[r²SCAN+rVV10] Ni₁₇Ge₄Se₄ in P4mm: D_calc = 8.37 g/cc, E_hull (compound itself excluded from the hull) = 13 meV atom⁻¹, atomisation energy per atom = 4.70 eV atom⁻¹, total density of states (TDOS) at EF = 0.42 per eV per atom
[r²SCAN] Cu₆ZnSn in P4/mmm: D_calc = 8.04 g/cc, E_hull (compound itself excluded from the hull) = 251 meV atom⁻¹, atomisation energy per atom = 3.30 eV atom⁻¹, total density of states (TDOS) at EF = 0.30 per eV per atom
[r²SCAN] Ni₂Pd₆H in Fm-3m: D_calc = 10.82 g/cc, E_hull (compound itself excluded from the hull) = 53 meV atom⁻¹, atomisation energy per atom = 4.02 eV atom⁻¹, total density of states (TDOS) at EF = 0.82 per eV per atom
[r²SCAN] Gd3Y13O24 in P1: D_calc = 5.54 g/cc, E_hull (compound itself excluded from the hull) = 1 meV atom⁻¹, atomisation energy per atom = 7.19 eV atom⁻¹
[r²SCAN] Zr₂ZnN in Cmcm: D_calc = 6.97 g/cc, E_hull (compound itself excluded from the hull) = 27 meV atom⁻¹, atomisation energy per atom = 5.56 eV atom⁻¹, total density of states (TDOS) at EF = 0.48 per eV per atom
[r²SCAN+U] ScAl₂Mo₃O₉ in P-3: D_calc = 5.46 g/cc, E_hull (compound itself excluded from the hull) = 46 meV atom⁻¹
[r²SCAN] NaSr₇Ti₄V₄N₁₆ in Cm: D_calc = 4.64 g/cc, E_hull (compound itself excluded from the hull) = 60 meV atom⁻¹, atomisation energy per atom = 5.39 eV atom⁻¹, total density of states (TDOS) at EF = 0.05 per eV per atom
[r²SCAN] Ca2TiF6 in P-1: D_calc = 3.42 g/cc, E_hull (compound itself excluded from the hull) = 50 meV atom⁻¹, atomisation energy per atom = 5.44 eV atom⁻¹
[r²SCAN+rVV10] TcClF₃ in P-1: D_calc = 3.61 g/cc, atomisation energy per atom = 4.11 eV atom⁻¹
[r²SCAN+U] SrTiO₂ in R-3m: D_calc = 5.21 g/cc, E_hull (compound itself excluded from the hull) = 235 meV atom⁻¹
[r²SCAN] Li₂IrTeSe₅ in P-1: D_calc = 6.12 g/cc, E_hull (compound itself excluded from the hull) = 59 meV atom⁻¹, atomisation energy per atom = 3.37 eV atom⁻¹, total density of states (TDOS) at EF = 0.43 per eV per atom
[r²SCAN] Mg₅Cu₂As₄ in P-4m2: D_calc = 4.47 g/cc, E_hull (compound itself excluded from the hull) = 77 meV atom⁻¹, atomisation energy per atom = 3.06 eV atom⁻¹, total density of states (TDOS) at EF = 0.12 per eV per atom